PBEsol gives Pca2₁ ZrO$_2$ with 6.25% Ga on cation sites, compensated by vacancies on 1.56% of O sites (epitaxially strained to the (111) plane of the polar phase at 0% biaxial strain, in its own lowest-energy orientation, single Zr$_{30}$Ga$_2$O$_{63}$ SQS) (remark: not checked against measurements) a calculated band gap (counting any defect levels) of 3.6 eV.